Simulation summary

| Crystal | System | Functional | Remark | net magnetic moment (spin only) in charge state +2 [μB] | min. N-C distance across vacancy (charge state +2) [angstrom] |
|---|---|---|---|---|---|
| a Si vacancy near the interface of nitrided SiO2 on the polar faces of 4H-SiC | 0.6 Å into the 4H-SiC from interface 1, the Si face, (0001), of 4H-SiC against nitrided SiO2, at a site bonded to 3 C + 1 N | DFT-HSE06 | one site in one model; the defect moves or rebonds away from this site | 0.00 | 1.35 |